Simulation summary

According to RPBE on rescaled rev-vdW-DF2 geometries, zinc incorporated at one Al lattice site 2.9 Å beneath the NiAl(100) surface (Al-terminated) (remark: the same calculation in rev-vdW-DF2 missed its lab check on pure metals) has a segregation energy (from the like site 5.7 Å deep, negative if this site is favored) of -0.10 eV.